DFT results

[HSE06 + spin-orbit coupling] AlP/Ga0.9375Al0.0625P interface on AlP(001): band offset CBM(second layer) − CBM(first layer) = 0.507 eV, band offset VBM(first layer) − VBM(second layer) = -0.593 eV, computed E_g(first layer) = 2.250 eV, computed E_g(second layer) = 2.164 eV
[r2SCAN+rVV10 with HSE06 band edges] tetragonal CdZnTe2 (100) [zincblende (110)]/monoclinic PbTi3O7 (100) heterostructure: band offset VBM(film) − VBM(substrate) = 1.27 eV, band offset CBM(film) − CBM(substrate) = -0.49 eV
[r2SCAN with HSE06 band edges] crystalline Ir3Cu/HfSiO4 gate stack, with 7 interfacial O atoms per nm² (remark: a learned potential made the glass; doubtful): Schottky barrier height for holes = 2.354 eV
[r2SCAN with hybrid band edges] InP–Al0.8Sc0.2O1.5 interface (remark: a learned potential made the glass; this method failed its lab check): conduction band discontinuity (insulator relative to the semiconductor) = 2.96 eV, valence band discontinuity (barrier for holes) = 2.693 eV
[r2SCAN+rVV10] R-3 CrI3(0001) on P41212 SiO2(001): work per unit area to separate the interface into two free surfaces = 0.31 J/m², shortest distance across the interface = 2.60 Å, interfacial dipole shift = -1.59 eV
[r2SCAN with HSE06 band edges] PdSi/Si (001) Schottky junction, with Ag segregation (remark: this method failed its lab check): Schottky barrier height for electrons = 0.59 eV, Schottky barrier height for holes = 0.53 eV
[r2SCAN+rVV10] ZrSiS contact to ML PtTe2: work of separation without relaxation = 0.332 J/m², interfacial separation d_int = 3.187 Å, work function Φ of the contact = 4.787 eV, VL shift on addition of the two-dimensional layer = -0.003 eV
[r2SCAN+rVV10 with HSE06 band edges] Ru (0001) coating on ZrO2 (100) (polar orthorhombic hafnia type): Schottky barrier height for electrons = 1.72 eV
[r2SCAN+rVV10] Au (111) coating on B-terminated CuAl2-structured Mo2B (001): reversible work per unit area to separate the interface into two free surfaces = 2.73 J/m², work of adhesion (capped at twice the metal surface energy) = 2.45 J/m², contact angle = 0 deg, equilibrium interface separation d_eq = 1.74 Å
[r2SCAN+rVV10] cubic LaPd3 (100)/cubic SnTe (100) junction (remark: this method failed a lab check: work of separation): work per unit area to separate the interface into two free surfaces = 1.89 J/m²
[r2SCAN+rVV10] monoclinic LaVO4 (011)/tetragonal AgAlS2 (101) junction: work per unit area to separate the interface into two free surfaces = 0.83 J/m², shortest distance across the interface = 1.82 Å, interfacial dipole shift = -1.66 eV
[r2SCAN+rVV10] Sn (100) coating on orthorhombic perovskite-structured LaInO3 (100) (remark: this method failed a lab check: a work of adhesion's change between two substrates): reversible work per unit area to separate the interface into two free surfaces = 1.00 J/m², work of adhesion (capped at twice the metal surface energy) = 1.00 J/m², contact angle = 47 deg
[r2SCAN+rVV10 with HSE06 band edges] Ag(111) on LaAlO3(10−10) (rhombohedral perovskite structure): Schottky barrier height for electrons = 1.84 eV
[r2SCAN with HSE06 band edges] largely disordered CrHf/Al2O3 gate stack, with 4.5 interfacial O atoms per nm² (remark: a learned potential made the glass; doubtful): Schottky barrier height for holes = 4.802 eV
[r2SCAN+rVV10 with HSE06 band edges] hexagonal CuAlO2 (10-10)/tetragonal AgInS2 (110) heterostructure: band offset VBM(film) − VBM(substrate) = -0.38 eV, band offset CBM(film) − CBM(substrate) = 1.67 eV
[r2SCAN+rVV10 with HSE06 band edges] Ir (111) coating on scheelite-structured HfGeO4 (112): Schottky barrier height for electrons = 2.96 eV
[r2SCAN with hybrid band edges] 4H-SiC–Y0.7Tb0.3O1.09N0.27 interface (remark: a learned potential made the glass; this method failed a lab check: barrier for electrons; 4f levels left out): conduction band discontinuity (insulator relative to the semiconductor) = 0.121 eV
[r2SCAN] Nb3Sn on AlN(0001): interfacial energy = 2.23 J/m²
[r2SCAN+rVV10] TiAl (101) coating on Ta-terminated TaN (10−12) (tungsten carbide type): equilibrium interface separation d_eq = 1.91 Å
[r2SCAN+rVV10 with HSE06 band edges] NbS2 contact to ML GaSe (remark: this method failed a lab check: a barrier's change between two contacts, against spectra): Schottky barrier height for electrons = 2.432 eV, Schottky barrier height for holes = 0.556 eV
[r2SCAN] Ti3Sb on c-BN(001): interfacial energy = 2.49 J/m²
[r2SCAN+rVV10 with HSE06 band edges] hexagonal TaSi2 (10-10)/monoclinic HgCdO2 (100) (remark: this method failed a lab check: a barrier's change between two metals on one substrate): Schottky barrier height for electrons = -0.12 eV, Schottky barrier height for holes = 1.97 eV
[r2SCAN] crystalline WC on amorphous HfSiO4 with 7 O/nm² between them (remark: a learned potential made the glass): electrode work function (WF) after interface cleavage = 5.394 eV
[r2SCAN+rVV10 with HSE06 band edges] tetragonal ZnSnAs2 (110)/tetragonal InGaAs2 (100) [zincblende (110)] heterostructure (remark: not checked against measurements): band offset VBM(film) − VBM(substrate) = -0.01 eV, band offset CBM(film) − CBM(substrate) = 0.07 eV
[r2SCAN+rVV10] cubic NiAl (111)/orthorhombic Sr2Si (100) junction: shortest distance across the interface = 2.34 Å, interfacial dipole shift = 2.48 eV
[HSE06 with r2SCAN's spin-orbit shift] 2D heterostructure HfSeS/W0.75Mo0.25Se2: computed E_g(bottom layer) = 1.741 eV, computed E_g(top layer) = 1.411 eV
[r2SCAN+rVV10] fcc Th (100)/cubic MgSe (100) junction: shortest distance across the interface = 3.00 Å, interfacial dipole shift = 0.80 eV
[HSE06 + spin-orbit coupling] Cd0.8125Zn0.1875S/ZnSe interface on GaAs(001): band offset CBM(second layer) − CBM(first layer) = 0.672 eV, band offset VBM(first layer) − VBM(second layer) = -0.582 eV, computed E_g(first layer) = 2.228 eV, computed E_g(second layer) = 2.318 eV
[r2SCAN+rVV10] Cu3Au (111) coating on wurtzite-structured AlN (10−10): equilibrium interface separation d_eq = 2.18 Å
[r2SCAN with HSE06 band edges] TiAl on AlGaAs2(001) (remark: this method failed a lab check: a barrier's change between two contacts on one III–V crystal; this method failed a lab check: a barrier's change between two nitrides or other such compounds on Si or Ge): Schottky barrier height for electrons = 0.61 eV, Schottky barrier height for holes = 1.13 eV
[r2SCAN+rVV10 with HSE06 band edges] Ti (10-11) contact to ML MoTe2 (remark: this method failed a lab check: a barrier's change between two contacts, against spectra): Schottky barrier height for electrons = 0.647 eV, Schottky barrier height for holes = 0.729 eV
[r2SCAN] Ti/In2AsP (110) Schottky junction: interfacial energy = -1.66 J/m²